Calculated properties

At the r2SCAN+rVV10 level, AgZn3ScSe5 [C2221, no. 20] shows a calculated VBM–CBM gap of 1.99 eV.